First-principles data

BiCuS₂ [#43], (010) slab, 9.7 Å film / HSEsol (remark: doubtful: the cells may differ in a second way, such as a distortion that only some of them made, so their differences needn't come from the stated change) / EA: 3.61 eV
GaIn₂P₂As [#8], (010) slab, 4.1 Å film / LDA (remark: doubtful: it includes the strain energy of another functional's geometry) / surface formation energy: 0.67 J m⁻²
BiCa₂SbO₇ [#74] / SevenNet-0 (machine-learned potential) / mean atomic volume: 14.0 Å3/atom
U₂PN₂ [#164], (101̄1) slab, 11.6 Å film / optPBE-vdW / magnetic moment per atom: 0.46 μB/atom
Al₆InYN₈ [#6], neutral Al monovacancy (site 2 of 6), 32-atom cell / optB86b-vdW / total magnetization of the cell: 1.004 μB / largest on-site spin moment: 0.421 μB
LaCu2F6 [C2/m], (110) surface, 3.7 Å film / HSE06 / calculated band gap: 0.62 eV
IrRuZrSc [#216] / PBEsol / lowest Γ-point phonon frequency excluding acoustic modes (imaginary reported as negative): 163.0 1/cm
CaNb2O6 [C2/m], neutral Ca vacancy, 36-atom cell, from the pure elements / PBEsol / defect formation energy: 11.36 eV
Hf₂CSi [#194], neutral Hf monovacancy, 32-atom cell / PBEsol / mean outward NN displacement Δr around the defect: 0.096 angstrom / maximum atomic displacement in the host lattice: 0.198 angstrom
ZrNb4CrC6 [P2/m], neutral C interstitial, 24-atom cell / LDA (remark: not the ground state) / near-Fermi-level density of states (DOS, window half-width ≈ 0.4 eV): 0.440 states/eV per atom / spin polarisation near the Fermi level: 3.19 % / total magnetization of the cell: 1.419 μB / largest on-site spin moment: 0.730 μB
PbSrBaS₄ [#11] / GW (G0W0@HSE06) / strong-absorption onset (α = 10 μm⁻¹): 3.323 eV / reflectance R at λ = 589 nm: 16.21 % / index of refraction at 589 nm: 2.348 / imaginary part of the refractive index at 589 nm: 0.000 / index of refraction at 193 nm: 2.678 / imaginary part of the refractive index at 193 nm: 1.757
Ba2LaTaO6 [R-3], Mg substituting for Ba, 12.5% Mg / PBEsol / calculated largest spacing between adjacent energy levels near the Fermi level: 3.712 eV / calculated E_LUMO − E_HOMO: 3.712 eV
Nb₅S₄ [#87], (101) slab, 12.5 Å film / r2SCAN / surface formation energy: 1.47 J m⁻²
ordered Sn₀.₂Ge₀.₆Si₀.₂ [#8], As substituting for Ge (site 4 of 6), 1 in 18 / PET-MAD-S 1.6 (machine-learned potential) / substitutional energy: 0.39 eV
MAX-phase GaV₂C, (112̄0) slab, 7.3 Å film / LDA / calculated band gap: 0.00 eV
HfZrNb2N4 [P3m1], neutral Hf vacancy, 32-atom cell / r2SCAN / mean outward NN displacement Δr around the defect: 0.080 angstrom / maximum atomic displacement in the host lattice: 0.088 angstrom